clean (100)-oriented MgO surface, Co atom (bonded to 7 C) of intact adsorbed CoCp(CO)2, θ = 0.71 nm⁻² | r2SCAN ΔSCF on r2SCAN+rVV10 geometries (remark: not checked against measurements; less sure for a transition metal in a compound) | initial-state part of the Co 2p3/2 shift (relative to Co bonded to 7 C in gaseous CoCp(CO)2): 0.70 eV